First-principles data

Mg3In2SnO8 (space group Cm); HISS; calculated maximum bandgap in the neighbourhood of the Fermi energy: 3.938 eV; calculated HOMO-LUMO gap: 3.938 eV
GaAlBAs$_3$ (space group Pm, No. 6), Se incorporated on the As sublattice (site 6 of 6), 1 in 24; OFR2; calculated maximum bandgap in the neighbourhood of the Fermi energy: 0.618 eV; calculated HOMO-LUMO gap: 0.000 eV
WMoS$_3$Se (space group P$\bar{3}$m1, No. 164), Br incorporated on the S sublattice (site 2 of 3), 1 in 18; HSE06+D3(BJ); calculated maximum bandgap in the neighbourhood of the Fermi energy: 0.485 eV; calculated HOMO-LUMO gap: 0.000 eV
Tl6SI4 (space group P4/mnc), In substituting for Tl (site 1 of 2), 1 in 24; DFT-LDA; calculated maximum bandgap in the neighbourhood of the Fermi energy: 1.509 eV; calculated HOMO-LUMO gap: 1.509 eV [measured: undoped Tl6SI4 (P4/mnc): band gap 2.04 eV]
RbCrCl$_3$ (space group C2/c, No. 15), Bi incorporated on the Cr sublattice (site 2 of 2), 1 in 8; DD-PBE0 (remark: not the ground state); calculated maximum bandgap in the neighbourhood of the Fermi energy: 2.998 eV; calculated HOMO-LUMO gap: 2.998 eV; total spin moment per cell: 29 μ_B; largest on-site spin moment: 3.613 μ_B
CsZn4P3 (space group P4/mmm, #123); HSE06 hybrid DFT; calculated maximum bandgap in the neighbourhood of the Fermi energy: 0.884 eV; calculated HOMO-LUMO gap: 0.884 eV
MgCdZn$_6$S$_8$ (space group P$\bar{4}$2m, No. 111); r²SCANh; calculated maximum bandgap in the neighbourhood of the Fermi energy: 3.256 eV; calculated HOMO-LUMO gap: 3.256 eV
Cd$_2$HgZnS$_4$ (space group P1, No. 1); HSE12s; calculated maximum bandgap in the neighbourhood of the Fermi energy: 1.824 eV; calculated HOMO-LUMO gap: 1.824 eV